hydroxylated monoclinic HfO₂(1̄11) surface (2.3 terminal OH/nm², 2.3 bridging OH/nm²), surface O atom (bonded to 2 H and Hf; donating an H bond to F; 0.5 Å above the adsorbate-free surface's top heavy atom) beside reacted HF (split into F (on Hf) and H (on O)), coverage 0.76 per nm² by PBEsol ΔSCF on r2SCAN+rVV10 geometries (remark: its lab check passed, but had no case like this; other products may be lower) => O 1s XPS peak position on a binding-energy scale zeroed at the adsorbate-free surface's vacuum level and calibrated with one measured line 538.99 eV, E_B(O 1s) − E_B(substrate O 1s) 3.64 eV